Q: What does r2SCAN+rVV10 give for triclinic Br8 Cs1 H2 Tc1 (space group P-1, no. 2)?
A: The effective mass of holes at 8° to the a-axis is 2.0 m0, the effective mass of holes at an angle of 4° to [1−1−1] is 5.1 m0 and the effective mass of holes at an angle of 24° to [01−1] is 22 m0.